First-principles data

Task: estimate the DFT (PBE) result for CsPbBrCl2 perovskite (P4/mmm, #123) (+2.25% uniaxial strain along [001]).
Answer: E_strain 2.283 meV atom⁻¹, stress along the uniaxial loading direction (positive for tension) 0.846 GPa and harmonic average of the effective mass of holes over crystal directions 0.203 m_0